DFT results

| Crystal | Symmetry | System | Functional | Result |
|---|---|---|---|---|
| trigonal MoNbSeTe3 | P3m1, no. 156 | - | rVV10 | density of states within about 0.4 eV of the Fermi level 0.478 states/eV per atom; spin polarisation near the Fermi level -6.07 %; largest spin moment on one atom 0.386 μB |
| trigonal ZrTaGeSn | P3m1, no. 156 | - | r²SCAN | density of states within about 0.4 eV of the Fermi level 0.509 states/eV per atom |
| monoclinic hafnium molybdenum zirconium nitride HfMoZr4N6 | Pm, no. 6 | uniaxial [001] strain of +1.2% | PBEsol | density of states within about 0.4 eV of the Fermi level 0.335 states/eV per atom; energy relative to the unstrained cell 1.632 meV/atom; uniaxial stress, positive in tension 3.794 GPa |
| orthorhombic zirconium bismuth antimonide Zr3Bi2Sb | Cmcm, no. 63 | -4.5% [010] uniaxial strain, lateral dimensions fixed | SOGGA | density of states within about 0.4 eV of the Fermi level 0.659 states/eV per atom |
| monoclinic Y6As5S | C2/m, no. 12 | biaxial ε_∥ = +1%, (001) plane | PBEsol | density of states within about 0.4 eV of the Fermi level 0.169 states/eV per atom; energy relative to the unstrained cell 1.955 meV/atom; mean in-plane stress, positive in tension 1.475 GPa |
| orthorhombic intermetallic Ti5Co6Cu | Immm, no. 71 | uniaxial [001] strain of -1.5% | HSE06 | density of states within about 0.4 eV of the Fermi level 0.384 states/eV per atom; energy relative to the unstrained cell 2.069 meV/atom; uniaxial stress, positive in tension -3.501 GPa |
| monoclinic Ge5C7 | Cm, no. 8 | biaxial ε_∥ = -2.4%, (001) plane | LDA | density of states within about 0.4 eV of the Fermi level 0.170 states/eV per atom; mean in-plane stress, positive in tension -10.07 GPa |
| orthorhombic intermetallic Y3Ni4Sn4 | Immm, no. 71 | - | r2SCAN+rVV10 | density of states within about 0.4 eV of the Fermi level 0.619 states/eV per atom |
| monoclinic intermetallic TaV3Cu2 | Pm, no. 6 | - | LDA | density of states within about 0.4 eV of the Fermi level 0.913 states/eV per atom |
| orthorhombic germanium dihydride | Pnma, no. 62 | - | HSE06 | density of states within about 0.4 eV of the Fermi level 0.042 states/eV per atom |
| rhombohedral Zr7C3N4 | R-3m, no. 166 | uniaxial [11-20] strain of -1.5% | r²SCAN | density of states within about 0.4 eV of the Fermi level 0.257 states/eV per atom; energy relative to the unstrained cell 3.965 meV/atom; uniaxial stress, positive in tension -6.593 GPa |
| triclinic intermetallic Co4FePtNi12 | P-1, no. 2 | uniaxial [100] strain of -1% | r²SCAN | density of states within about 0.4 eV of the Fermi level 0.931 states/eV per atom; spin polarisation near the Fermi level -70.16 %; largest spin moment on one atom 3.089 μB; energy relative to the unstrained cell 0.935 meV/atom; uniaxial stress, positive in tension -2.870 GPa |